When InLiI (C2/m, #12) is calculated with r2SCAN+rVV10, the magnetic moment per atom is 0.00 μB per atom.

When AcPtSi3 (I4mm) is calculated with PBEsol, the crystallographic density D_x is 8.96 g/cm3 and the electronic density of states at the Fermi level N(E_F) is 0.27 per eV per atom.

When CsYTe2O6 (P21/c, #14) is calculated with r2SCAN, the volume is 19.4 A^3/atom.

When AgPtPdH (P3m1, #156) is calculated with r2SCAN+rVV10, the E_form is -0.01 eV atom⁻¹.